Calculations on the reaction Ga* + 3 F* + 3 Al(CH3)3(g) → Ga(CH3)3(g) + 3 AlF(CH3)2(g) at the added Ga atom (originally bonded to 6 F) on GaF3(01-12) with one added GaF3 unit (2.01 nm² cell) with RPBE//r2SCAN+rVV10 (remark: r2SCAN+rVV10 missed its lab check on which materials etch) yield an energy change of the overall reaction per etched atom of -2.37 eV.

With ωB97M-V//r2SCAN+rVV10, we obtain for the reaction In* + 3 F* + 2 Sn(acac)2(g) → In vacancy + InF(acac)2(g) + 2 SnF(acac)(g) at a top In atom (originally bonded to 3 O and 3 F) on F-covered bixbyite In$_{2}$O$_{3}$(111) with 3.4 F atoms per nm² (A = 1.78 nm² per surface cell) (remark: r2SCAN+rVV10 missed its lab check on which materials etch) an energy change of the overall reaction per etched atom of 4.96 eV.

Calculations on the reaction Al* + 3 HCl(g) + CO(g) → Al vacancy holding 3 H + AlCl3(CO)(g) at a top Al atom (originally bonded to 3 O) on bare amorphous Al2O3 (1.11 nm² cell) with r2SCAN+rVV10 (remark: not checked against measurements; one patch of a glass that a learned potential made) yield an energy change of the overall reaction per etched atom of -2.72 eV.

With rev-vdW-DF2//r2SCAN+rVV10, we obtain for the reaction Al* + 3 F* + 2 CH3OH(g) → Al vacancy + AlF(OCH3)2(g) + 2 HF(g) at a top Al atom (originally bonded to 4 F and 2 O) on AlOF in amorphous form (after surface restructuring, in a cell of 1.39 nm²) (remark: r2SCAN+rVV10 missed its lab check on which materials etch; one site of one small amorphous model) an energy change of the overall reaction per etched atom of 5.63 eV.

With rev-vdW-DF2//r2SCAN+rVV10, we obtain for the reaction Zr* + 4 F* + 2 Zn(C2H5)2(g) → ZrF2(C2H5)2(g) + 2 ZnF(C2H5)(g) at the added Zr atom (originally bonded to 6 F) on β-ZrF4(100) with one added ZrF4 unit (1.54 nm² cell) (remark: r2SCAN+rVV10 missed its lab check on which materials etch) an energy change of the overall reaction per etched atom of 3.70 eV.

With HSE06-D3(BJ)//r2SCAN+rVV10, we obtain for the reaction La* + 3 F* + en(g) → La vacancy + LaF3(en)(g) (en = ethylenediamine) at a top La atom (originally bonded to 9 F) on LaF$_{3}$ surface with (0001) orientation (A = 1.33 nm² per surface cell) (remark: not checked against measurements) an energy change of the overall reaction per etched atom of 4.29 eV.

With rev-vdW-DF2//r2SCAN+rVV10, we obtain for the reaction Al* + 3 F* + 3 Hacac(g) → Al vacancy + Al(acac)3(g) + 3 HF(g) at a top Al atom (originally bonded to 5 F) on α-AlF3(01-12) at its fivefold site (1.92 nm² cell) (remark: r2SCAN+rVV10 missed its lab check on which materials etch) an energy change of the overall reaction per etched atom of 3.86 eV.

Calculations on the reaction Hf* + 4 F* + Zn(C2H5)2(g) → HfF3(C2H5)(g) + ZnF(C2H5)(g) at the added Hf atom (originally bonded to 6 F) on HfF$_{4}$(100) carrying one additional HfF$_{4}$ formula unit (A = 1.52 nm² per surface cell) with RPBE//r2SCAN+rVV10 (remark: r2SCAN+rVV10 missed its lab check on which materials etch) yield an energy change of the overall reaction per etched atom of 0.91 eV.

With RPBE//r2SCAN+rVV10, we obtain for the reaction Zn* + 2 F* + 2 CH3COOH(g) → Zn vacancy + Zn(CH3COO)2(g) + 2 HF(g) at a top Zn atom (originally bonded to 4 F and 1 O) on fluorinated w-ZnO(10-10) (11.9 F/nm²) (A = 1.34 nm² per surface cell) (remark: r2SCAN+rVV10 missed its lab check on which materials etch; the surface is metastable, as it has a lower form) an energy change of the overall reaction per etched atom of 1.22 eV.

With ωB97M-V//r2SCAN+rVV10, we obtain for the reaction Hf* + 4 F* + 2 HBr(g) → Hf vacancy + HfF2Br2(g) + 2 HF(g) at a top Hf atom (originally bonded to 5 F and 1 O) on a-HfO$_{2}$ with 6.7 F/nm² (A = 1.19 nm² per surface cell) (remark: r2SCAN+rVV10 missed its lab check on which materials etch; one patch of a glass that a learned potential made; the surface is metastable, as it has a lower form) an energy change of the overall reaction per etched atom of 4.86 eV.

Calculations on the reaction Hf* + 4 F* + 2 Al(CH3)3(g) → Hf vacancy + HfF2(CH3)2(g) + 2 AlF(CH3)2(g) at a top Hf atom (originally bonded to 6 F) on HfOF$_{2}$ in amorphous form (A = 1.39 nm² per surface cell) with ωB97M-V//r2SCAN+rVV10 (remark: r2SCAN+rVV10 missed its lab check on which materials etch; one site of one small amorphous model) yield an energy change of the overall reaction per etched atom of 3.39 eV.

Calculations on the reaction Sc* + 3 F* + 3 Al(CH3)3(g) → Sc vacancy + Sc(CH3)3(g) + 3 AlF(CH3)2(g) at a top Sc atom (originally bonded to 5 F) on five-coordinate site of ScF$_{3}$(100) (A = 1.62 nm² per surface cell) with rev-vdW-DF2//r2SCAN+rVV10 (remark: r2SCAN+rVV10 missed its lab check on which materials etch; the vacancy's form may be peculiar to r2SCAN+rVV10) yield an energy change of the overall reaction per etched atom of 6.74 eV.